First-principles data

formula & space group & system & expt. & functional & remark & surface energy [J m-2] \\
\hline
wurtzite InAs & P63mc & (11-20) surface, 6.4 Å film & InAs (F-43m): surface energy = 0.43 J/m² (single crystal, (110) face, indentation) & PET-OMat-S (machine-learned potential) & - & 0.42 \\
Hf2Ta3 & C2/m & (100) surface, 6.9 Å film & - & GGA-PBEsol & doubtful: it includes the strain energy of another functional's geometry & 2.05 \\
AuZr2 & I4/mmm & (001) surface, 17.1 Å film & - & LDA & - & 2.45 \\
KHg$_2$(110) surface & Imma & slab thickness = 10.8 Å & - & LDA & doubtful: it includes the strain energy of another functional's geometry & 0.42 \\
SnGeO4 & I41/a & (001) surface, 5.4 Å film & - & rigid-ion Morse (force field) & - & 1.04 \\
YbBiSb(010) surface & Amm2 & slab thickness = 9.1 Å & - & MACE-MPA-0 (machine-learned potential) & - & 0.60 \\
Sc$_5$AlN$_6$(100) surface & C2/m & slab thickness = 14.1 Å & - & PET-OMAD-S+D3(BJ) (machine-learned potential) & - & 3.53 \\
B31 MnP(001) surface & - & slab thickness = 11.7 Å & - & GGA-PBE & - & 1.96 \\